Calculated properties

Sn3GeS4, sheet
functional: HSE06@PBE
remark: doubtful
ionisation energy: 5.01 eV

S3SeTi2, two-dimensional structure, uniaxially strained by +1% along a shortest lattice vector
functional: DFT (PBE)
remark: doubtful
ionisation energy: 6.46 eV

In6SSe4Te, two-dimensional structure, uniaxial strain of +3.2% in the sheet plane, transverse to the shortest primitive vector, no Poisson relaxation
functional: r2SCAN meta-GGA
remark: doubtful
ionisation energy: 6.00 eV

CaCdCl4, two-dimensional structure, uniaxial strain of +1.5% in the sheet plane, transverse to the shortest primitive vector
functional: HSE06 hybrid DFT
ionisation energy: 8.98 eV

HfSe8Sn2Zr, two-dimensional structure
functional: r2SCAN meta-GGA
ionisation energy: 6.21 eV

InSbSeTe2, two-dimensional structure
functional: HSEsol
remark: doubtful
ionisation energy: 5.39 eV

ZrNBr, sheet, -1% biaxial strain in its plane
functional: r²SCAN+rVV10
ionisation energy: 6.57 eV

Sb2Se2Te, two-dimensional structure, +1.5% in-plane biaxial strain
functional: rev-vdW-DF2
remark: doubtful
ionisation energy: 4.40 eV

CoCrCl6, sheet, +1% uniaxial strain along a shortest lattice vector
functional: DFT-LDA
ionisation energy: 6.37 eV

PbSe, two-dimensional structure
functional: DFT (PBE)
ionisation energy: 4.50 eV

GeS4Sb2, two-dimensional structure
functional: DFT (PBEsol)
remark: doubtful
ionisation energy: 6.20 eV

Bi4GeSnTe8, two-dimensional structure, uniaxially strained by -1% along a shortest lattice vector
functional: DFT (PBE)
ionisation energy: 4.00 eV